First-principles data

Calculations on sulvanite Cu3NbS4 (space group P-43m) with r2SCAN meta-GGA (remark: signs depend on the cell's orientation) yield an e14 of -0.10 C m⁻².
With r2SCAN meta-GGA, we obtain for TaRhSn (space group F4̄3m, no. 216) (remark: signs depend on the cell's orientation) an e14 of -0.69 C m⁻².
Calculations on NaZn(CO₃)(OH) (space group Pc, no. 7) with r2SCAN meta-GGA (remark: signs depend on the cell's orientation) yield an e11 of 0.09 C m⁻², an e12 of 0.26 C m⁻², an e13 of -0.39 C m⁻², an e15 of 0.13 C m⁻², an e24 of -0.17 C m⁻² and an e26 of 0.19 C m⁻².
With r2SCAN meta-GGA, we obtain for Ba₅Sc₆O₁₄ (space group Cmc2₁, no. 36) (remark: signs depend on the cell's orientation) an e15 of -0.26 C m⁻², an e24 of -0.08 C m⁻², an e31 of -0.14 C m⁻², an e32 of -0.17 C m⁻² and an e33 of -0.14 C m⁻².